{"formula": "Ag5GaBr8", "sg": "I-4m2", "xc": "r2SCAN+rVV10 shifted to the HSE06 gap", "ordinary index no at 589 nm (E ⊥ c)": 1.98, "n (E ∥ c, λ = 589 nm)": 2.00}
{"formula": "AgPbSbS3", "sg": "P21/c", "xc": "r2SCAN shifted to the HSE06 gap", "n (λ = 589 nm, E at 18° to a)": 3.82, "refractive index for 589 nm light polarised parallel to the b-axis": 4.09, "refractive index at 589 nm at 21° to the c axis": 4.19}
{"formula": "Bi₂CrO₆Tl", "sg": "No. 146", "xc": "r2SCAN+U shifted to the HSE06 gap", "ordinary index no at 589 nm (E ⊥ c)": 2.62, "n (E ∥ c, λ = 589 nm)": 2.53}
{"formula": "AuCsK₂O", "sg": "No. 123", "xc": "r2SCAN+rVV10 shifted to the HSE06 gap", "ordinary index no at 589 nm (E ⊥ c)": 1.99, "n (E ∥ c, λ = 589 nm)": 2.15}